Calculations on Bi2GeTe4 (space group R-3m) with r2SCAN+D4 yield a calculated lowest direct bandgap of 0.94 eV. In experiments on it, the band gap is 0.19 eV (trigonal).
Calculations on TiTcO4 (space group Cmmm, no. 65) with r²SCAN yield a K_0 of 243 GPa.
Calculations on the (211) face of TiVMnC (space group I4mm, no. 107) with r²SCAN yield a surface energy per unit area of 2.81 J m-2.
Calculations on Mg5Ta3N8 (space group R-3m, no. 166) with r²SCAN yield a shear strain corresponding to the ideal shear strength of 20 % and a peak shear stress of the perfect crystal on (001) along the a axis of 16.2 GPa.
Calculations on Mg2MnSnO6 (space group P-1, no. 2) with r2SCAN+U+rVV10 yield a theoretical density of 5.07 g/cm³ and an energy above the convex hull of competing phases of 32 meV per atom.
With HSE06, we obtain for SrCuGaN2 (space group P3m1) a calculated band gap E_g of 0.00 eV.
With r²SCAN, we obtain for LaFeO3 (lanthanum iron oxide) (space group Cmcm, no. 63) a net moment per magnetic atom from an unconstrained noncollinear calculation of 0.00 μ_B.
With r2SCAN+rVV10, we obtain for InGeTe3 (space group R-3, no. 148) a mean atomic volume of 31.8 Å3/atom.
Calculations on Ba5Pb2Te4 (space group R-3m, no. 166) with HSE06 with spin-orbit coupling yield a calculated band gap E_g of 0.46 eV.
Calculations on the (10-2) face of CoSi (cobalt monosilicide) (space group P21/c, no. 14) (ISPIN = 1) with r²SCAN yield a surface energy per unit area of 1.98 J m-2.
With r²SCAN, we obtain for Nb2WO8 (space group Cm, no. 8) a mean Li half-cell voltage on discharge to 0.05 V of 1.14 V, a specific capacity Q for Li at potentials ≥ 0.05 V of 862 mAh/g and a relative volume change upon reaction with lithium down to 0.05 V of 58 %.
Calculations on Zn2MnSnO6 (space group P1) with r2SCAN+U+rVV10 yield a theoretical density of 6.14 g/cm³ and an energy above the convex hull of competing phases of 46 meV per atom.